formula; space group; case; method; remark; result
HfZrO4; Cmmm; Li_i center; DD-RSH-CAM; -; "distance from the Li atom to its nearest neighbour, O (charge +1) 1.87 Å; distance from the Li atom to its nearest neighbour, O (charge 0) 1.86 Å"
monoclinic ZrO2; P2_1/c; (Ti_Zr + Y_Zr) complex, charge -1, atom: Ti with 7 O at 1.82 to 2.54 Å, part of the defect; PBEsol ΔSCF on r2SCAN geometries; such values missed their lab check, which had only other elements; core-level Ti 2p binding-energy shift (relative to Ti on Zr's site at charge 0) -0.23 eV